Computed values

Within r²SCAN-D4//PBE0-D3(BJ), the gas-phase reaction GaMe3(OMe2) → GaMe3 + Me2O (remark: this method missed its lab check) is found to have a bond dissociation energy at 298 K (as an enthalpy) of 52.3 kJ/mol.

Within r²SCAN+rVV10, a vacuum-separated ZrO$_2$ (100) slab containing 6 cation planes and constructed from the non-centrosymmetric orthorhombic structure (space group Pca2_1) (polar axis [001], H$_2$O-covered surfaces (2 H$_2$O/26 Å² each)) (remark: not checked against measurements; sensitive to the arrangement of H) is found to have a size of the vacuum-level shift from one face to the other of 0.00 eV and an IE shift vs. bare film (from bulk E$_v$, avg. of both faces) of -1.49 eV.

chd adsorbed on Mo(110) precovered with 10.7 H per nm² (1.12 nm² cell, chd: 1,3-cyclohexadiene) was studied in rev-vdW-DF2, where its total net Bader charge summed over the adsorbate atoms equals -0.86 e, its work-function difference between the surface with and without the adsorbate equals -0.88 eV and its upper end of the adsorbate's harmonic vibrational spectrum equals 2989 cm-1.

Within rev-vdW-DF2//r²SCAN+rVV10, (cyclopentadienyl)tris(dimethylamido)hafnium adsorbed on a full inhibitor layer of 1,2,4-triazole (bound by triazole → C2H3N3*; 3.8 per nm²) on bare Ru(0001) (1.57 nm² cell) (remark: not checked against measurements) is found to have a molecular adsorption energy (negative if bound) of -0.76 eV.

TiF$_4$(ads) on clean Co(0001) (adsorbed as the whole molecule, 1.19 per square nanometre) was studied in vdW-DF2 (remark: the same calculation in r2SCAN+rVV10 missed its lab check), where its E$_{ads}$ (negative for stable adsorption) equals -0.12 eV.

A substitutional N dopant paired with a substitutional As dopant (NC–AsC) in carbon (C) (No. 227) (minimum-energy configuration at every charge state) was studied in DFT (r2SCAN), where its ΔV$_{rel}$ (q = +1, E$_F$ = E$_V$) equals 12.6 Å^3, its relaxation volume ΔV$_{rel}$ of the +1 charge state, Fermi energy at the conduction band edge equals 13.5 Å^3, its biaxial strain coefficient of the defect formation energy ((001) plane, tensile positive), lowest value over all orientations, charge state +1, Fermi energy at the valence-band edge equals -680 meV/%, its upper bound over defect orientations of the formation energy change per unit tensile biaxial strain in the (001) plane, charge +1, Fermi level at VBM equals -545 meV/%, its minimum ∂E$_{form}$/∂ε over orientations, uniaxial tension along [110] with lateral relaxation, charge state +1, Fermi level at E$_v$ equals -429 meV/% and its max. dE_f/dε over orientations (uniaxial stress ∥ [110], tensile ε > 0, q = +1, E$_F$ = E$_{VBM}$) equals -242 meV/%.

a rutile TiO$_2$ supercell (8 formula units) with 1 Hf substituting for Ti ((101) layer lattice-matched to SnO$_2$ by in-plane strain, P1 symmetry, axes labeled as in ideal rutile) was studied in PBEsol on r²SCAN+rVV10 geometries (remark: not checked against measurements; for one orientation of the dopants), where its ⟨Z*$_{aa}$⟩ of O equals -2.72 e, its site-averaged b-axis Born effective charge of oxygen equals -2.71 e and its average Born effective charge of O along the c axis equals -3.61 e.

wurtzite ZnO with Li replacing Zn at the 180° domain wall on (10$\bar{1}$0) (IDB*-type inversion domain wall (zigzag), defect in the -1 charge state, areal defect density 1/101 Å⁻²) was studied in r²SCAN on r²SCAN+rVV10 geometries (remark: not checked against measurements; uncorrected for its images' field, which can attract the wall), where its defect binding energy at the domain wall, where positive values favour binding equals 0.066 eV and its absolute value of the defect energy difference between the two domains equals 0.000 eV.

A vacancy of N next to a vacancy of Si in β-Si3N4 (P63/m) (on the N site with 3 Si neighbours at a mean 1.73 Å, net spin 2 μB at charge +1 and 1 μB at charge 0) was studied in DD-r²SCAN (remark: such values missed their lab check), where its photon energy of vertical emission on electron capture at charge +1, if radiative equals 4.36 eV, its vertical optical ionization energy, electron to the conduction band, initial charge state 0 equals 6.23 eV, its classical (Franck-Condon) emission energy for radiative hole capture at charge 0 equals 0.73 eV and its optical ionization energy (vertical) for hole detrapping from charge +1 equals 2.59 eV.

a single Al adatom on 4H-SiC(0001), with one H on each top Si atom (no chemical reaction with the support) was studied in r²SCAN+rVV10 (remark: this method missed its lab check), where its binding energy relative to the free atom (positive = bound) equals 0.30 eV.

Within ωB97M-V//ωB97X-D3(BJ), dissociative electron ionisation of an isolated CF$_2$ICF$_2$I molecule giving neutral CF$_2$ICFI, F⁺ and 2 outgoing electrons (parent molecule: tetrafluoro-1,2-diiodoethane) is found to have a thermochemical onset at 0 K of 22.27 eV.

Ir(211) with adsorbed IrF$_5$ was studied in detailed balance with unit sticking on optB88-vdW//rev-vdW-DF2 (remark: the same calculation in rev-vdW-DF2 missed its lab check on binding energies), where its log₁₀ of the desorption rate coefficient in s⁻¹ at 200 °C equals -28.6, its log₁₀ of the desorption rate coefficient in s⁻¹ at 300 °C equals -20.4 and its log₁₀ of the desorption rate coefficient in s⁻¹ at 400 °C equals -14.6.

Within r²SCAN+rVV10, an O atom (bonded to H and C, and to Ru of the surface) of intact adsorbed MeOH on clean RuAl(110) (adsorbate coverage of 1.00 per nm²) is found to have a bond distance R(O–H) of 0.96 angstrom, a bond distance R(O–C) of 1.44 angstrom, an O–Ru(surf) bond length of 2.26 angstrom and a vertical position with respect to the top non-H surface atom prior to adsorption of 2.4 angstrom.

Within RPBE//rev-vdW-DF2, the dissociation of adsorbed CH3C(CH)N into adsorbed CH3C(C)N and H on the Al/Ni-terminated NiAl(110) surface is found to have an activation energy from the adsorbed reactant of 1.10 eV.

Within RPBE//rev-vdW-DF2, the reaction SiI3N(C(CH3)(NCH3))(CH3)* → SiI2N(C(CH3)(NCH3))(CH3)* + I* on Si-terminated CoSi2(111) (remark: not checked against measurements; a lower, chelated state may have been missed) is found to have a reaction energy for separately adsorbed reactants and products of -1.42 eV.

Within r²SCAN on r²SCAN+rVV10 geometries, an unsupported 8-cation-layer Hf$_{0.5}$Zr$_{0.5}$O$_2$ (110) slab cleaved from the monoclinic P21/c phase (alternating Hf and Zr planes, -3% biaxial strain, clean surfaces) (remark: not checked against measurements) is found to have an E$_{surf}$ (mean of both faces, relative to the equally strained crystal) of 1.74 J/m², a relative energy (unstrained monoclinic P21/c bulk taken as zero) of 573.1 meV per cation, a ΔE$_{bulk}$ of the parent crystal at the same strain vs. the strain-free m-phase (P21/c) of 85.1 meV per cation and a size of the vacuum-level shift from one face to the other of 0.06 eV.